compound	space group	case	method	remark	result
non-crystalline In2O3	-	O atom (bonded to 4 In; 3.28 Å from the defect) at an O vacancy holding one H (charge +1; as H on metal; the missing O was bonded to 3 In; nearest metals In at 1.6 Å, In at 2.2 Å, In at 2.4 Å, In at 3.1 Å and In at 3.8 Å)	DFT (r2SCAN)	not checked against measurements; a learned potential made the glass; includes a lasting rearrangement of the glass; without the cell's charged background, about 0.2 eV higher per unit of positive charge; with the core hole its sign may differ	initial-state O 1s core-level binding energy shift relative to the O average in the defect-free film -0.03 eV; initial-state O 1s core-level shift (CLS) from the same atom's binding energy in the pristine structure -0.03 eV
symmetrical tilt grain boundary (40-45)[1-210] in hcp ruthenium	-	-	DFT-PBEsol	the same calculation in r2SCAN missed its lab check	grain boundary formation energy 1.884 J/m2
reaction 3 Ir(CH2CHCH2)3(g) + 10 SiH2I2(g) → Ir3Si5(s) + 5 SiI4(g) + 9 CH3CHCH2(g) + 11/2 H2(g)	-	-	RPBE//rev-vdW-DF2	this method missed its lab check, putting depositions too far uphill	reaction energy from total electronic energies -12.10 eV; ΔG_rxn (200 °C, each gas at 1 bar) -15.84 eV; ΔG_rxn (300 °C, each gas at 1 bar) -16.68 eV; ΔG_rxn (400 °C, each gas at 1 bar) -17.52 eV
4H-silicon carbide	-	Ni(C) defect, 4H polytype, quasi-cubic (k) C site, charge +2, Ni relaxed off the site, like an interstitial beside a vacancy, no free-carrier scattering, averaged over directions	HSE06 (partly with r2SCAN force constants) + T-matrix and Boltzmann transport	the same calculation in r2SCAN missed its lab check on dopants that give free carriers; the defect's scattering is probably a little low; from a small supercell, whose images affect the defect strongly	defect density required to reduce the lattice thermal conductivity by 10% at room temperature 1.4e+18 per cm³; defect density required to reduce the lattice thermal conductivity by 50% at room temperature 2.6e+19 per cm³
a-GaZnO (Ga:Zn = 1:2)	-	O atom (bonded to 1 Ga and 2 Zn; 3.13 Å from the defect) at interstitial H (charge -1; as a hydroxyl; nearest metals Zn at 2.4 Å, Ga at 2.5 Å, Zn at 2.5 Å, Zn at 2.5 Å and Ga at 3.0 Å)	LAK on r2SCAN geometries	such values missed their lab check; a learned potential made the glass; metals trap two of the electrons, and in HSE06 such forms are almost never as stable as charge +1; the sign means little, as η is near 1	oxygen-17 quadrupolar coupling C_Q -4.12 MHz
a-InGaO (In:Ga = 1:2)	-	O atom (neighbours Ga at 1.94 Å (which has 5 O), In at 2.20 Å (5 O), In at 2.23 Å (6 O); H at 1.81 Å; 1.81 Å from the defect) with the most spin in its sphere at an O vacancy holding two H (charge +1; as two H on metals; the missing O was bonded to 1 In and 2 Ga; nearest metals Ga at 1.8 Å, In at 2.4 Å, In at 3.1 Å, Ga at 3.3 Å and Ga at 3.4 Å)	DFT (r2SCAN)	a learned potential made the glass; this form is never the stable one in HSE06	¹⁷O Fermi contact term -113 MHz; ¹⁷O hyperfine coupling Axx (smallest-magnitude principal value) -47.0 MHz; principal ¹⁷O hyperfine coupling constant of intermediate magnitude -49.0 MHz; ¹⁷O hyperfine coupling Azz (largest-magnitude principal value) -244 MHz
ligand-exchange pathway from IrCl(CO)3 + BH3 to IrH(CO)3 + BH2Cl in the gas phase	-	-	PW6B95-D3(BJ)//ωB97X-D3(BJ)	not checked against measurements	enthalpy change from reactants to products at 298 K -31.8 kJ mol⁻¹
gas-phase dissociative ionization e⁻ + IrCp(NCMe) → IrCp⁺ + MeCN + 2 e⁻	-	NCMe: acetonitrile	r2SCAN-D4//ωB97X-D3(BJ)	not checked against measurements	thermodynamic threshold energy at 0 K 8.60 eV
a-In–Ga–Zn–O with cation ratio In:Ga:Zn = 2:1:3	-	O atom (bonded to 2 In and 1 Ga; 3.06 Å from the defect) at an O vacancy holding one H (charge -1; as H on metal; the missing O was bonded to 1 In, 1 Ga and 2 Zn; nearest metals In at 1.9 Å, Ga at 1.9 Å, Zn at 2.4 Å, Zn at 2.4 Å and Zn at 3.4 Å)	HSE06 on r2SCAN geometries	such values missed their lab check; a learned potential made the glass; it may ionize in a larger cell; metals trap two of the electrons, and in HSE06 such forms are almost never as stable as charge +1	oxygen-17 quadrupolar coupling C_Q 4.67 MHz
polar orthorhombic (Pca21) Hf0.5Zr0.5O2 with Ga on 3.12% of the cation sites and F on 1.56% of the anion sites	-	stress-free, one quasi-random Zr16Hf15GaO63F cell, uniform polarization reversal through the tetragonal structure	HSE06 on r2SCAN+rVV10 geometries	not checked against measurements	switching barrier Eb 49.8 meV per formula unit
boron carbide (B4C)	No. 8	Cl(C) defect, on the 2a site with 4 B neighbours at a mean 1.56 Å	r2SCAN with HSE06 band edges	such peaks were too low in GaN	emission peak energy for radiative hole capture in charge state 0 1.94 eV
[WO2F(OH)(H2O)2] (solvent: water)	-	distorted octahedral, singlet	ωB97M-V/SMD//B3LYP-D4 with no outer waters	-	W partial atomic charge (IAO) 2.10 e; IAO charge on the F ligand -0.57 e; average oxo ligand charge (IAO) -0.71 e; partial charge on the hydroxide ligand from intrinsic atomic orbital analysis -0.41 e; average intrinsic atomic orbital (IAO) charge per coordinated water molecule 0.15 e; IAO charge on the most positive H 0.440 e